Computed values

Within r2SCAN on HSE06 geometries, the Sr-Ta pair (SrHf–TaHf) in monoclinic HfO2 (charge 0, spin 1/2, about C1 symmetry, nucleus: Hf with 7 O at 2.03 to 2.27 Å, 3.89 Å from the atom with the most spin) is found to have an atomic spin population (Voronoi partitioning) of 0.006 electrons.
Within PBEsol, the band of the torsion of OH bonded to Si (the 3rd highest in wavenumber of 3 such; one mode per cell) at the reacting site after the step O-Mo(NMe2)3* → O-MoH(NMe2)2* + MeN=CH2 (earlier: Mo(NMe2)4 binds at O-H and loses NMe2 as HNMe2) on α-cristobalite SiO2(101) with 4.9 single silanols per nm² (1.6 nm² cell) (remark: not checked against measurements; the product may have lower forms) is found to have an infrared band strength per cell for out-of-plane polarisation of 0.1 km/mol.